Simulation summary

Q: What does HSE06 hybrid DFT give for W3V in P4/mmm?
A: The mean density of states in a window of roughly ±0.2 eV centred on EF is 0.293 states/eV per atom, the mean Fermi speed is 8.009 10⁵ m/s, the isotropic shear modulus μ (Hill approximation) is 129.2 GPa, the E_VRH is 339.1 GPa, the elastic stiffness constant C11 is 466.4 GPa and the elastic stiffness constant C12 is 247.9 GPa.

Task: estimate the DFT-LDA result for SnAu4Pd in C2/m ((010) in-plane biaxial strain of +1.5%).
Answer: mean density of states in a window of roughly ±0.2 eV centred on EF 0.343 states/eV per atom

Q: What does DFT (PBEsol) give for Ag2W2NbTa3 in Pmm2 (keeping the Ta3NbW2Ru2 lattice)?
A: The mean density of states in a window of roughly ±0.2 eV centred on EF is 0.809 states/eV per atom.

Q: What does HSE06 hybrid DFT give for CdZr2Au3 in P4/mmm?
A: The mean density of states in a window of roughly ±0.2 eV centred on EF is 0.547 states/eV per atom.